Calculated properties

With PBEsol, we obtain for Ca2ZrRuO6 (#87) (at 1.5 GPa) a lattice constant a of 5.486 angstrom, a c of 7.993 angstrom, a calculated density of 5.086 g cm⁻³, an avg. NN distance rNN of 2.065 angstrom and a mean bond length between the Ca site and its 12 nearest neighbours of 2.789 angstrom. With LDA+U, we obtain for Li2Ni3F8 (R-3m) a highest spin magnetic moment among all atomic sites of 1.734 μ_B. Calculations on LuYTa2O8 (#5) with SevenNet-l3i5 (machine-learned potential) yield a formation energy of -3.3 eV/atom. With LDA, we obtain for VF2 (#136) (+1% biaxial strain in the (001) plane) a highest spin magnetic moment among all atomic sites of 3.036 μ_B, an energy difference ΔE with respect to the unstrained lattice of 1.182 meV atom⁻¹ and a direction-averaged in-plane stress σip (positive for tension) of 1.609 GPa.